Task: estimate the r2SCAN+rVV10 result for monoclinic MnBi2Te4 (space group C2/m).
Answer: occupied Te 5s band centre relative to the VBM -10.83 eV, tellurium 5p occupation number per atom 4.5 and occupied Te 5p band centre relative to the VBM -2.41 eV